Within PET-OMat-S (machine-learned potential), YScCu2Si2 (Imm2) (remark: doubtful: the cell and its end members may not have kept one structure) is found to have a mixing enthalpy with respect to P63/mmc YCuSi and P63/mmc ScCuSi of 21.71 meV per atom.